Computed values

With DFT-PBE, we obtain for WTiC2 [P-6m2] a volume of 12 Å³ per atom.